- As dangling bond backed by one As atom, one Ga atom and one In atom near the Al₂O₃ interface with the As-terminated (001) face of In₀.₅Ga₀.₅As, 1.4 Å into the In0.5Ga0.5As from interface 2, the lower As-terminated (001) face of In0.5Ga0.5As against Al2O3, total charge 0, reaction: As-H → bare As + H in a nearby bond: HSE06 + transition-state theory with a kT/h prefactor (remark: one path at one site in one model; the bonds that change differ from those named; not checked against measurements) zero-point-corrected log10 of the reverse reaction rate in s⁻¹ at 125 °C -5.1, zero-point-corrected log10 of the reverse reaction rate in s⁻¹ at 400 °C 2.5